{"compound": "KSH", "space_group": "P21/m", "method": "r2SCAN shifted to the HSE06 gap", "direct optical absorption onset E_onset at 1 μm⁻¹ [eV]": 4.47, "computed absorption threshold measured from the band-gap energy [eV]": 0.03, "direct optical absorption onset E_onset at 10 μm⁻¹ [eV]": 5.41, "direct absorption coefficient at 589 nm [per μm]": 0.00, "ideal solar cell efficiency η (thickness L = 0.5 μm, direct absorption) [%]": 0.0}
{"compound": "RuSc2", "space_group": "I4/mmm, #139", "method": "DFT (r2SCAN)", "magnitude of the Ru quadrupole coupling constant [MHz]": 55.1, "highest zero-field quadrupole resonance frequency of the Ru nuclei [MHz]": 16.5}